* Sr2MgGe2O7 in P-421m, +0.5% uniaxial strain along [001]: DFT (PBEsol) V/N 14.8 Å3/atom
* Hf2Zr3S10, sheet, -2.4% biaxial strain in its plane: r2SCAN meta-GGA (remark: without LO-TO splitting) top zone-centre optical mode 360 cm-1
* Be3CdO4 in I-42m, No. 121: r2SCAN+rVV10 bulk modulus B0 185 GPa
* chalcopyrite CuGaSe2 in I-42d: DFT (PBEsol) lowest zone-center optical phonon frequency (negative if imaginary) 63.86 cm-1
* HfVTi2O8 in Pmm2, No. 25: r2SCAN meta-GGA crystal density 6.240 g/cm³, mean nearest-neighbour distance 1.921 Å, a 3.382 Å, b-axis lattice constant 3.434 Å, average nearest-neighbor distance at the 4-coordinate V site 1.902 Å
* Mo3Fe3AlGe in Pm, No. 6: DFT (PBE) a 5.364 Å, b-axis lattice constant 4.408 Å, c 5.418 Å, crystal density 8.259 g/cm³, mean nearest-neighbour distance 2.594 Å, cell angle beta (conventional cell) 119.4 °
* BiSbIBr5, atomically thin sheet, both in-plane lattice constants changed by +1.5%: DFT (PBE) (remark: doubtful) ionisation energy 6.84 eV
* Ga2NP in P3m1: DFT (PBEsol) V/N 15.5 Å3/atom
* TaVO4 in P-421m: MACE-MPA-0 (machine-learned potential) lowest zone-center optical phonon frequency (negative if imaginary) 120.5 cm-1
* CrNbVN3 in P-6, No. 174: DFT (PBE) density of states within about 0.4 eV of the Fermi energy 0.384 states/eV per atom, DOS spin polarization near EF 51.73 %, maximum local spin moment 1.471 Bohr magnetons
* InGaN2 in Pmc21, -1.5% uniaxial strain along [001]: PBE+D3 V/N 13.7 Å3/atom
* In2SeS in P-3m1, -1.5% biaxial strain in the (0001) plane: PBE+D3(BJ) (remark: without LO-TO splitting) top zone-centre optical mode 283 cm-1
* Bi2O3 in P-4b2, No. 117: DFT (PBEsol) total energy with respect to the P21/c structure 259.3 meV/atom
* AlW in Cmmm, No. 65: r2SCAN meta-GGA computed electronic band gap 0.00 eV
* ScBN2 in P-6m2: DFT-LDA (remark: without LO-TO splitting) top zone-centre optical mode 946 cm-1
* InGa2PAs2 in P3m1, No. 156, +1% uniaxial deformation along [11-20]: DFT (PBE) mean lateral strain ε_lat -0.250 %